- W3MoS7Te (space group P3m1), Cl substituting for S (site 2 of 7), 1 in 28: rVV10 (remark: doubtful) total magnetization of the cell 0.164 μ_B, maximum local spin moment 0.048 μ_B
- Na₅Co₂S₄Br (space group I4mm), neutral sodium vacancy (14-fold site), supercell of 36 atoms: r²SCAN (remark: doubtful) total magnetization of the cell 0.320 μ_B, maximum local spin moment 2.352 μ_B
- Ba₂CaPd₃O₆ (space group Fmmm), copper on the palladium site (site 2 of 2), 1 of 6 replaced: r2SCAN+D3(BJ) total magnetization of the cell 1 μ_B, maximum local spin moment 0.589 μ_B
- CdGa₂SiO₆ (space group P3̄m1), neutral cadmium on the gallium site, supercell of 40 atoms: BLYP+D3 (remark: doubtful) total magnetization of the cell 0.000 μ_B, maximum local spin moment 0.000 μ_B
- Hg₇STe₆ (space group I4̄m2), neutral mercury vacancy (site 1 of 4), supercell of 28 atoms: GGA-PBEsol (remark: doubtful) total magnetization of the cell 0.378 μ_B, maximum local spin moment 0.049 μ_B
- Al4C2SSe (space group I-4), Sb substituting for Se, 1 in 8: r2SCAN+rVV10 total magnetization of the cell 1 μ_B, maximum local spin moment 0.247 μ_B
- spinel GeCu₂O₄ (space group I4₁/amd), silicon on the germanium site, 1 of 4 replaced: PBEsol+SOC total magnetization of the cell 0.000 μ_B, maximum local spin moment 0.554 μ_B, largest magnitude of the atomic orbital moment μ_L 0.033 μ_B
- Mg2C (space group Fm-3m), Nb substituting for Mg, 1 in 32: GGA-PBEsol (remark: doubtful) total magnetization of the cell 0.330 μ_B, maximum local spin moment 0.016 μ_B
- zinc blende magnesium telluride, germanium on the tellurium site, 1 of 16 replaced: optPBE-vdW total magnetization of the cell 1.998 μ_B, maximum local spin moment 0.524 μ_B
- BaIn₂S₂Se₂ (space group Cccm), phosphorus on the sulfur site, 1 of 8 replaced: GGA-PBEsol total magnetization of the cell 1 μ_B, maximum local spin moment 0.457 μ_B
- rhodium trifluoride (RhF₃) (space group Fd3̄m), oxygen on the fluorine site, 8.33% O doping: GGA-PBEsol total magnetization of the cell 1 μ_B, maximum local spin moment 0.363 μ_B
- InGaSeTe (space group P63mc), Pb substituting for In, 1 in 8: r2SCAN+rVV10 (remark: doubtful: the moment doesn't fit the electron count, so bands are partly filled on this k-mesh) total magnetization of the cell 0.556 μ_B, maximum local spin moment 0.099 μ_B
- zinc blende ZnS (space group F4̄3m), rhenium on the zinc site, 25% Re doping: LDA+U (remark: doubtful: the moment doesn't fit the electron count, so bands are partly filled on this k-mesh) total magnetization of the cell 0.729 μ_B, maximum local spin moment 0.244 μ_B
- tin(II) oxalate (SnC₂O₄) (space group C2/c), phosphorus on the carbon site, 1 of 12 replaced: DFT-LDA total magnetization of the cell 1 μ_B, maximum local spin moment 0.335 μ_B
- cubic indium nitride, platinum on the indium site, 1 of 27 replaced: r²SCAN (remark: doubtful: the run may have ended in a false, metastable or unconverged electronic or spin state) total magnetization of the cell 1 μ_B, maximum local spin moment 0.436 μ_B
- In₆AlN₇ (space group R3m), germanium on the nitrogen site (site 5 of 7), 14.3% Ge doping: r²SCAN (remark: doubtful) total magnetization of the cell 0.156 μ_B, maximum local spin moment 0.070 μ_B
- double perovskite MgLa₂TiO₆, silicon on the oxygen site (site 3 of 3), 1 of 24 replaced: r2SCAN+D3(BJ) total magnetization of the cell 2 μ_B, maximum local spin moment 0.615 μ_B
- Na₄NpO₅ (space group I4/m), neutral oxygen vacancy (5-fold site), supercell of 30 atoms: r²SCAN total magnetization of the cell 5 μ_B, maximum local spin moment 2.171 μ_B
- Y₂VPO₈ (space group I4̄m2), nitrogen on the oxygen site (next to 1 P), 1 of 24 replaced: r²SCAN total magnetization of the cell 1 μ_B, maximum local spin moment 0.565 μ_B
- BaSr₂ZnF₈ (space group P2/m), neutral strontium vacancy, supercell of 36 atoms: GGA-PBEsol total magnetization of the cell 2 μ_B, maximum local spin moment 0.142 μ_B
- red lead (Pb₃O₄) (space group Pbam), thallium on the lead site (site 1 of 2), 16.7% Tl doping: vdW-DF2 (remark: doubtful) total magnetization of the cell 0.001 μ_B, maximum local spin moment 0.000 μ_B
- potassium sulfite (K₂SO₃) (space group P3̄m1), radium on the potassium site (site 3 of 3), 1 of 12 replaced: GGA-PBEsol total magnetization of the cell 1 μ_B, maximum local spin moment 0.080 μ_B
- ordered In₀.₇₅Ga₀.₂₅Se (space group Cm), lead on the indium site (site 3 of 3), 1 of 12 replaced: DFT-LDA (remark: doubtful) total magnetization of the cell 0.160 μ_B, maximum local spin moment 0.039 μ_B
- InSiTe₃, germanium on the indium site in a sheet, 1 of 6 replaced: r²SCAN (remark: doubtful) total magnetization of the cell 0.500 μ_B, maximum local spin moment 0.056 μ_B
- rutile HfO2 (space group P42/mnm), neutral Hf vacancy, 24-atom cell: GGA-PBEsol (remark: doubtful: two programs disagree under PBEsol) total magnetization of the cell 3.968 μ_B, maximum local spin moment 0.605 μ_B
- ordered Cs₀.₄Li₀.₆Br (space group C2/m), tellurium on the bromine site (4-fold site), 1 of 15 replaced: PBEsol+SOC total magnetization of the cell 0.940 μ_B, maximum local spin moment 0.342 μ_B, largest magnitude of the atomic orbital moment μ_L 0.137 μ_B
- CrHfCN (space group P4/mmm), silicon on the carbon site, 1 of 8 replaced: HSE total magnetization of the cell 0.000 μ_B, maximum local spin moment 2.752 μ_B
- FrAg3S2 (space group P-3m1), neutral Ag interstitial, 36-atom cell: BEEF-vdW (remark: doubtful: the moment doesn't fit the electron count, so bands are partly filled on this k-mesh) total magnetization of the cell 0.557 μ_B, maximum local spin moment 0.103 μ_B
- PbBi₃Fe₃TiO₁₂ (space group P1), neutral lead on the bismuth site (site 2 of 3), supercell of 40 atoms: r2SCAN+rVV10 (remark: not the ground state) total magnetization of the cell 29 μ_B, maximum local spin moment 3.829 μ_B
- sodium hexachloromolybdate(III) (Na₃MoCl₆) (space group P3̄1c), neutral chlorine vacancy, supercell of 40 atoms: BEEF-vdW total magnetization of the cell 13 μ_B, maximum local spin moment 3.098 μ_B
- LaScFe₂O₆ (space group R3), neutral lanthanum vacancy, supercell of 40 atoms: r2SCAN+rVV10 total magnetization of the cell 37 μ_B, maximum local spin moment 3.956 μ_B
- Li2HfF6 (space group P-31m), neutral F vacancy, 27-atom cell: r²SCAN total magnetization of the cell 1 μ_B, maximum local spin moment 0.110 μ_B